DFT results

| crystal | theory | remark | Allen–Feldman thermal conductivity κAF at T = 600 K [W/m-K] |
|---|---|---|---|
| amorphous Ga40Sn40In20 oxide | r2SCAN+rVV10 | a learned potential made the glass; this method failed its lab check; its conductivities tend to be low | 0.960 |